DFT results

With r2SCAN+U, we obtain for tetragonal Cr2RbCsF6 (P4/m) a net spin moment of 0.00 μB/atom.

With r2SCAN+U, we obtain for orthorhombic FeScO4H2 (Fdd2) a net spin moment of 0.00 μB/atom.

Calculations on YPb (I41/amd) with r2SCAN meta-GGA yield a net spin moment of 0.00 μB/atom.

With r2SCAN+rVV10, we obtain for RbWMo2S3 (P21/m) a net spin moment of 0.00 μB/atom.

Calculations on Rb2MgCrCl6 (P4/mmm) with r2SCAN+U+rVV10 (remark: the magnetic order is undecided) yield a net spin moment of 0.40 μB/atom.

Calculations on monoclinic AuTeI (P21/c) with DFT (PBE) yield a net spin moment of 0.00 μB/atom.

Calculations on Cs2TlRuF6 (Fm-3m) with r2SCAN meta-GGA yield a net spin moment of 0.10 μB/atom.

Calculations on rhombohedral MoRb3Cl6 (R-3) with r2SCAN+U yield a net spin moment of 0.30 μB/atom.

With r2SCAN meta-GGA, we obtain for tetragonal CdGd2Sb4 (P-4m2) a net spin moment of 0.00 μB/atom.

With DFT (PBEsol), we obtain for CaThF6 (Pmma) a net spin moment of 0.00 μB/atom.

With r2SCAN+U, we obtain for monoclinic MnLi2SiO4 (Pm) a net spin moment of 0.00 μB/atom.

With r2SCAN+D4, we obtain for tetragonal AsCl6Br (P-421m) a net spin moment of 0.00 μB/atom.

Calculations on monoclinic SbCl5 (C2/m) with r2SCAN+D4 yield a net spin moment of 0.00 μB/atom.

With DFT (PBE), we obtain for LaAuIn2 (Cmcm) a net spin moment of 0.00 μB/atom.

With r2SCAN meta-GGA, we obtain for monoclinic Sn4LiRb3 (P21) a net spin moment of 0.00 μB/atom.

Calculations on orthorhombic TiMnF7 (Imma) with r2SCAN+U (remark: the magnetic order is undecided) yield a net spin moment of 0.44 μB/atom.

With r2SCAN meta-GGA, we obtain for tetragonal Li2NaBN2 (P-421m) a net spin moment of 0.00 μB/atom.

Calculations on CrThF6 (P2/c) with r2SCAN+rVV10 (remark: the magnetic order is undecided) yield a net spin moment of 0.00 μB/atom.

Calculations on PaO2F (R-3m) with r2SCAN+rVV10 yield a net spin moment of 0.00 μB/atom.

With r2SCAN+rVV10, we obtain for Sr3AsCl3 (Pm-3m) a net spin moment of 0.00 μB/atom.

Calculations on tetragonal TiMnO4 (I41md) with r2SCAN meta-GGA yield a net spin moment of 0.00 μB/atom.

With r2SCAN+U+rVV10, we obtain for trigonal Mo2Cs3Cl9 (P-3m1) a net spin moment of 0.00 μB/atom.

Calculations on monoclinic Bi4TeSe5 (Pm) with optB86b-vdW yield a net spin moment of 0.00 μB/atom.

With r2SCAN+rVV10, we obtain for orthorhombic MoTaTe4 (Pmma) a net spin moment of 0.00 μB/atom.